Simulation summary

Crystal  Space group  Case  Functional  Result
HfSTe  P3m1  -  PBE+D3(BJ)  mean density of states in a window of roughly ±0.2 eV centred on E<sub>F</sub> 0.222 states/eV per atom; Fermi-surface average of v<sub>F</sub> 3.880 10⁵ m/s
ordered CrSe<sub>0.5</sub>Te<sub>0.5</sub>  P4mm  -  PBEsol  mean density of states in a window of roughly ±0.2 eV centred on E<sub>F</sub> 0.719 states/eV per atom; Fermi-surface average of v<sub>F</sub> 2.344 10⁵ m/s; degree of spin polarisation around E<sub>F</sub> 65.16 %; largest single-site spin moment (m<sub>max</sub>) 0.429 μ_B
Ti<sub>2</sub>CN  Pmmn  -  r2SCAN  mean density of states in a window of roughly ±0.2 eV centred on E<sub>F</sub> 0.270 states/eV per atom
Ti<sub>5</sub>VN<sub>6</sub>  C2/m  (100) surface, 12.6 Å thick film  PBEsol  mean density of states in a window of roughly ±0.2 eV centred on E<sub>F</sub> 0.449 states/eV per atom
ordered NiGe<sub>0.5</sub>Si<sub>0.5</sub>  Pmm2  (110) surface, 9.1 Å thick film  r2SCAN  mean density of states in a window of roughly ±0.2 eV centred on E<sub>F</sub> 0.272 states/eV per atom
θ-Al2Cu  I4/mcm  (101) surface, 3.8 Å film  LDA  mean density of states in a window of roughly ±0.2 eV centred on E<sub>F</sub> 0.503 states/eV per atom
niobium diselenide  P6<sub>3</sub>/mmc  free-standing 2D crystal, 2-layer  LDA  mean density of states in a window of roughly ±0.2 eV centred on E<sub>F</sub> 0.864 states/eV per atom
PtIn<sub>2</sub>  -  film with its surfaces parallel to the (111) planes, thickness ≈ 15 Å  PBEsol  mean density of states in a window of roughly ±0.2 eV centred on E<sub>F</sub> 0.391 states/eV per atom